isolated system of one neutral molybdenum atom and one neutral rhodium atom, energetically lowest electronic state obtained; scalar-relativistic r2SCAN; energy spacing of the two most stable electronic configurations identified at an interatomic distance of 1.5 Å 0.14 eV; energy spacing of the two most stable electronic configurations identified at an interatomic distance of 1.6 Å 0.12 eV; energy spacing of the two most stable electronic configurations identified at an interatomic distance of 1.8 Å 0.14 eV; energy spacing of the two most stable electronic configurations identified at an interatomic distance of 2 Å 0.08 eV
H–Si(110) (every top-layer Si singly H-terminated), reaction Si-H* + aniline → Si-NHPh* + H2, surface cell area 1.25 nm², p = 10 Pa; transition-state theory on HSE06-D3(BJ)//r2SCAN+rVV10 (remark: r2SCAN+rVV10 missed its lab check on sticking probabilities; with estimated vibrations); log10 of net reaction events per site per second at 150 °C, disregarding competing reactions -19.8; log10 of net reaction events per site per second at 250 °C, disregarding competing reactions -16.2; log10 of net reaction events per site per second at 350 °C, disregarding competing reactions -13.7; log10 of net reaction events per site per second at 450 °C, disregarding competing reactions -11.9
amorphous In-Zn oxide (In:Zn = 1:1), Zn atom (neighbours O at 1.92, 1.94, 2.06 and 2.24 Å; nearest metal Zn at 3.12 Å; 1.92 Å from the defect) at an O vacancy (charge +2; the missing O was bonded to 1 In and 3 Zn; nearest metals Zn at 1.9 Å, In at 2.1 Å, Zn at 2.2 Å, Zn at 3.1 Å and Zn at 3.2 Å); HSE06 on r2SCAN geometries (remark: such values missed their lab check; a learned potential made the glass); ⁶⁷Zn quadrupolar coupling constant C_Q 51.1 MHz; quadrupolar asymmetry parameter η_Q 0.52
cadmium telluride (F-43m), slip by 1/2[1-10] on the (111) plane, shuffle set, free-hole concentration of 2×10²⁰ cm⁻³; HSE06 on r2SCAN geometries (remark: not checked against measurements); unstable stacking energy, atoms relaxed laterally as well as along the fault normal 443 mJ/m²
Mo bulk self-diffusion; RPBE+D4 (remark: the same calculation in r2SCAN missed its lab check; its dispersion energy is unsure); V_Mo formation energy 3.40 eV
free-standing (010) slab of monoclinic (P21/c) ZrO2 with 6 cation layers, each surface carrying 2 added HCl per 27 Å²; PBEsol on r2SCAN+rVV10 geometries (remark: not checked against measurements); γ_surf (mean of both faces, relative to the crystal and free HCl at 0 K) -0.20 J/m^2; energy with respect to the bulk monoclinic (P21/c) phase and isolated HCl at 0 K -55.3 meV per cation; average adsorption energy E_ads per HCl molecule, referenced to the clean slab (negative if favourable) -1.279 eV
N2 interstitial in amorphous Ga-Zn oxide with a cation ratio of Ga:Zn = 5:1, adjacent to a void, where the 0 charge state is an intact N2 molecule with one N coordinated to no cation and the other to Zn at 2.44 Å, E_F at the conduction band edge, with respect to gaseous N2; HSE06 (relaxed in HSE06) (remark: a learned potential made the glass; not checked against measurements; without dispersion; one site in one model); E_f (q = 0) 2.05 eV
4H-silicon carbide, carbon self-interstitial paired with a fluorine interstitial defect, 4H polytype, charge -2, spin 1/2, about Cs symmetry, nucleus: C with 1 C at 1.45 Å and 3 Si at 1.80 to 1.93 Å, part of the defect and with the most spin, mean of 2 alike; HSE06; ¹³C isotropic hyperfine parameter a_iso 26.9 MHz; b(¹³C) (where A∥ = a + 2b) 28.9 MHz; N↑ − N↓ in the atom's Voronoi cell 0.288 electrons; s-orbital spin population in the atom's PAW sphere 0.009 electrons; site-projected net spin of p character (PAW sphere) 0.153 electrons
the gas-phase dissociative electron attachment e⁻ + MoEtCl → MoEt⁻ + Cl; CCSD(T)//ωB97X-D3(BJ) (remark: not checked against measurements); reaction threshold energy from thermochemistry at 0 K 3.80 eV
dissociative (e,2e) ionization of gas-phase Ni(CO)4 to CO⁺ and neutral Ni(CO)3; r2SCAN-D4//ωB97X-D3(BJ) (remark: not checked against measurements); reaction threshold energy from thermochemistry at 0 K 15.23 eV
short-circuited TiN(001)/BaTiO3(001)/TiN(001) heterostructure with BaTiO3 in the tetragonal P4mm phase, 16 cation planes thick, ending in TiO2 below and BaO above, rock-salt TiN strained to fit the film, abrupt single-domain model, at the bottom electrode; PBEsol on r2SCAN+rVV10 geometries (remark: the same calculation in r2SCAN+rVV10 missed its lab check; the electrode is strained by up to 6.1%; carriers spilled into the film in r2SCAN+rVV10, so barriers and fields reflect a pinned band edge, not the interface; rough, as the potential in the film isn't linear; includes any change in the interface's bonding); electron barrier change ΔΦ_n upon polarization switching (away from the electrode minus toward it) 0.04 eV
amorphous form of InGaZnO4, O atom (neighbours Ga at 1.85 Å (which has 4 O), In at 2.15 Å (6 O), In at 2.37 Å (4 O), In at 2.44 Å (4 O); 3.06 Å from the defect) at an O vacancy (charge 0; the missing O was bonded to 2 In and 1 Zn; nearest metals In at 1.7 Å, In at 2.0 Å, Zn at 2.6 Å, Ga at 3.4 Å and Ga at 3.7 Å); r²SCAN (remark: not checked against measurements; a learned potential made the glass; with the core hole its sign may differ); initial-state O 1s core-level shift (CLS) from the mean O binding energy in the defect-free film -0.39 eV; initial-state contribution to the O 1s binding energy shift, referenced to the same atom with no defect present -0.51 eV
baddeleyite-type hafnia, bromine replacing oxygen, 3-fold Hf-coordinated O site, mean distance 2.08 Å, total magnetic moment 0 μB for q = +5 and 1 μB for q = +4; r²SCAN (remark: it has rearranged away from the named sites; one charge is never the lowest (negative U); an unsure charge correction; one charge would lose its carrier to a band; such energies were too low in their lab check); E_em^vert (e⁻ capture, initial q = +5) 3.23 eV
quartz (silica) (P3221), boron replacing silicon paired with boron replacing silicon, charge -1, spin 1/2, about C1 symmetry, nucleus: Si with 4 O at 1.59 to 1.63 Å, 3.42 Å from the atom with the most spin; PBEsol on HSE06 geometries (remark: the isotropic part lacks core polarization); Si-29 contact hyperfine constant 3.34 MHz; anisotropic ²⁹Si hyperfine constant b (A∥ = a + 2b) -0.54 MHz
reaction in which two HF molecules split the Si–O bond of Si(OSiH3)2(CH3)–OSiH3 (a cluster model of a low-dielectric-constant organosilicate) in water, explicit solvation by 3 extra waters, 1 molar etchant in preassociated form, direct channel, not via an adduct; r2SCAN-D4/SMD//B3LYP-D4 (remark: this method missed its lab check); ΔG‡(25 °C, largest rise from reactants or any earlier minimum) 65.4 kJ/mol; log10 of the per-bond transition state theory rate in s⁻¹ at 25 °C with 1 M preformed etchant complex 1.3
hydroxylated α-Al2O3(0001) (15.3 bridging OH/nm²), band of the O-H stretch of hydrogen-bonded OH bonded to two Al (the lower in wavenumber of 2 such; one mode per cell) at the reacting site after the step O-H* + SiMe3(NMe2) → O-SiMe3* + HNMe2, 1.4 nm² surface cell; r2SCAN+rVV10 (remark: such values missed their lab check in r2SCAN+rVV10; the product may have lower forms); ω_harm 3701 cm⁻¹; harmonic frequency of the deuterated isotopologue (D replacing H) 2693 cm⁻¹
the gas-phase reaction NbCl5(AsH3) → NbCl5 + AsH3; a collision-limit estimate on PBE0-D3(BJ) (remark: not checked against measurements); log10 of an upper bound on the high-pressure rate constant in s⁻¹ at 200 °C 12.6
gas-phase reaction SiEt4 + H2S → SiEt3(SH) + C2H6; CCSD(T)//PBE0-D3(BJ) (remark: not checked against measurements); enthalpy of reaction at 298 K -69.9 kJ/mol
H-transfer step from adsorbed CH3C(CH3)OH to the W(110) surface, CH3C(CH3)OH* → CH3C(CH3)O* + H*; rev-vdW-DF2; TS O···H distance (bond cleavage) 1.30 angstrom; absolute value of the transition-state imaginary frequency, frozen slab 1360 cm⁻¹; net atomic Bader charges summed over the adsorbate in the transition state -0.79 e; ΔZPE‡ (forward) -0.18 eV
Rh(100) slab with a single Ru-for-Rh substitution at 1.8 Å depth; r2SCAN+rVV10 on rescaled rev-vdW-DF2 geometries (remark: the same calculation in rev-vdW-DF2 missed its lab check on pure metals); reaction energy ΔE for host + Ru(s) → Ru-substituted host + Rh(s) -0.06 eV; E_seg (vs. equivalent site 3.7 Å deep, negative when this site is preferred) -0.14 eV
TiC (Fm-3m), B migration by the interstitial mechanism; RPBE on rescaled r2SCAN geometries (remark: not checked against measurements); activation barrier for 3D migration neglecting zero-point vibrational energy 1.29 eV; E_m for 3D diffusion (incl. r2SCAN ZPE) 1.30 eV
zinc selenide (F-43m), N_Se at the (111) intrinsic stacking fault, net charge -1 e; r²SCAN; Q_Bader(N), site nearest the fault plane -1.48 e; nearest-neighbour distance of N at the site closest to the fault plane 1.963 angstrom; nitrogen Bader net charge away from the fault (bulk-like site) -1.47 e; d_NN(N) far from the fault 1.963 angstrom
amorphous 4:1:1 indium-gallium-zinc oxide, H atom (of a hydroxyl; nearest O at 0.980 and 1.79 Å; its O has In at 2.13 Å (which has 5 O), In at 2.37 Å (5 O), In at 2.45 Å (6 O)) at interstitial H (charge -1; as a hydroxyl; nearest metals In at 2.4 Å, Zn at 2.5 Å, In at 2.5 Å, In at 2.8 Å and In at 2.9 Å); LAK on r2SCAN geometries (remark: such values missed their lab check, which had only other elements; a learned potential made the glass; metals trap two of the electrons, and in HSE06 such forms are almost never as stable as charge +1; includes a lasting rearrangement of the glass); ²H QCC (C_Q) 0.245 MHz; quadrupolar asymmetry parameter η_Q 0.06
gaseous HfH(NMe2)2⁻, singlet, anion of: bis(dimethylamido)hydridohafnium; B2GP-PLYP-D3(BJ)//ωB97X-D3(BJ); singlet–triplet splitting ΔE_ST (triplet minus singlet, no ZPE) 0.47 eV
ditantalum silicide (I4/mcm), tantalum self-interstitial, with one silicon atom dislodged from its original site; PBEsol + dilute-defect thermodynamics (remark: not checked against measurements); effective energy of formation of the defect at low temperature, stoichiometric crystal 7.36 eV
bond scission in adsorbed CHCHC yielding CCHC* + H* on the Si/Ti-terminated (131) plane of the C54 polymorph of TiSi2 (Miller indices for a < b < c); RPBE//rev-vdW-DF2 (remark: not checked against measurements); Δ_rE for separately adsorbed species 0.34 eV
gaseous GaHFCl, name: chlorofluorohydridogallium; ωB97X-D3(BJ); ω_harm (mode 1 of 6, numbered by increasing wavenumber) 173 cm⁻¹; ω_harm (mode 2 of 6, numbered by increasing wavenumber) 446 cm⁻¹; ω_harm (mode 3 of 6, numbered by increasing wavenumber) 468 cm⁻¹; ω_harm (mode 4 of 6, numbered by increasing wavenumber) 601 cm⁻¹; ω_harm (mode 5 of 6, numbered by increasing wavenumber) 700 cm⁻¹; ω_harm (mode 6 of 6, numbered by increasing wavenumber) 2113 cm⁻¹
isolated system of one neutral argon atom and one neutral tellurium atom, lowest electronic state found, relative to the separated-atom limit; scalar-relativistic PBE0 (remark: not checked against measurements); interaction energy at a separation of 0.25 Å 9710.5 eV; interaction energy at a separation of 0.3 Å 6445.3 eV; interaction energy at a separation of 0.35 Å 4351.8 eV; interaction energy at a separation of 0.4 Å 3058.7 eV; interaction energy at a separation of 0.45 Å 2226.6 eV; interaction energy at a separation of 0.5 Å 1672.1 eV
a-TiO2 slab with 4.1 surface OH per nm², reaction O-H* + HfCl4 → O-HfCl3* + HCl at a full inhibitor layer of aniline (bound by aniline + OH* → C6H6N* + H2O; 2.7 per nm²), surface cell area 1.46 nm², p = 10 Pa; transition-state theory on r2SCAN+rVV10 (remark: not checked against measurements; from a constrained structure, not a true saddle; one patch of a glass that a learned potential made; with estimated vibrations); log10 of the first-order pre-exponential factor for reaction of the adsorbed species in s⁻¹ at 250 °C 13.1; log10 of the reaction probability per surface collision at 250 °C 0.0
Si0.5Ge0.5(100)-(2×1) slab whose dimer atoms each carry one H, F atom (in C5H3F6O2; bonded to C; one of 6 alike) of reacted hexafluoroacetylacetone (enol) (turned into C5H3F6O2 (with H from the slab, on Si)), surface concentration Γ = 0.82 nm⁻²; r2SCAN ΔSCF on r2SCAN+rVV10 geometries (remark: its lab check passed, but had no case like this; one random arrangement of the alloy; other products may be lower); F 1s core ionization energy (relative to the vacuum level of the surface with no adsorbate, calibrated using one experimental peak) 692.79 eV
interstitial H in amorphous In-Ga-Zn oxide (In:Ga:Zn = 10:1:1), charge -1, with H bonded to In at 1.87 Å, In at 2.20 Å, and 2.52 Å from the nearest O; r²SCAN (remark: a learned potential made the glass; this method's wavenumbers just missed their lab check); harmonic ν_max of H 1312 cm⁻¹; Bader charge of H -0.47 e
Si_Hf at the 180° domain wall on (010) in polar orthorhombic HfO2 (space group Pca2_1), Pbca-type wall (tetragonal X_2⁻ mode changes sign, polar layers in register), net charge 0, defect at fractional position (0, 0, 0) of the nonpolar parent, wall area 106 Å² per defect, wall migration by the shift-across path (O crosses the cation plane); HSE06 on r2SCAN+rVV10 geometries (remark: not checked against measurements); activation energy of the single wall step that crosses the defect, taken in the easier direction 1.075 eV; energy barrier for the DW to step through the point defect, hard direction of motion 1.517 eV; overall DW propagation barrier across the defect site (easier direction) 2.020 eV; overall energy barrier for the domain wall to pass the defect, harder direction 2.029 eV; ΔE‡ for motion of the undefected domain wall, same area of wall 1.720 eV